First-principles data

the reaction Al(C2H5)3* + ScBr3* → Al(C2H5)3Br* + ScBr2* on Al/Sc-terminated Al3Sc(111); rev-vdW-DF2 (remark: the saddle is only one stage's, and another may be higher; DFT didn't follow the whole path); length of the breaking Sc-Br bond in the transition state: 3.92 Å; Al-Br bond length in the transition state (forming bond): 2.39 Å; absolute value of the transition-state imaginary frequency, frozen slab: 38 cm⁻¹; transition-state net Bader charge of the adsorbate: -0.71 e; zero-point energy contribution to the forward activation barrier: -0.02 eV